Calculated properties

[r2SCAN+rVV10] shorted MIM capacitor with a wurtzite Al₀.₆₇Sc₀.₃₃N(0001) dielectric and Pt(111) electrodes, 8 cation planes thick, ordered alloy with zigzag chains of the rarer cation, fcc Pt strained to fit the film, single domain, with In in place of all the outermost cations at its top interface (remark: not checked against measurements; an interface reacted): energy difference between the polarities (polarized up minus down) = -1.69 J/m², voltage on the top electrode that makes both polarities equally stable (to first order) = 0.77 V
[PBEsol with a finer k-mesh on r2SCAN+rVV10 geometries] short-circuited CoSi₂(001)/Hf₀.₅Zr₀.₅O₂(001)/CoSi₂(001) capacitor with a ferroelectric Pca2_1 film and Si-terminated electrodes, 8 cation planes thick, ordered alloy, fluorite-type CoSi2 strained to fit the film, abrupt single-domain model, polarization counted from cubic fluorite, with 1/2 H added for each outermost cation at its top interface (remark: not checked against measurements; the electrode is strained by up to 5.1%): energy difference between the polarities (polarized up minus down) = 0.49 J/m²
[r2SCAN+rVV10] Pca2_1 Hf₀.₅Zr₀.₅O₂(111) ferroelectric capacitor with Pt(111) electrodes under short-circuit boundary conditions, 6 cation planes thick, ordered alloy, fcc Pt strained to fit the film, abrupt single-domain model, polarization counted from cubic fluorite, with Al in place of all the outermost cations and 1/2 O removed for each outermost cation at its top interface (remark: not checked against measurements; an electrode reconstructed; an energy is sensitive to the k-mesh): energy difference between the polarities (polarized up minus down) = 0.13 J/m²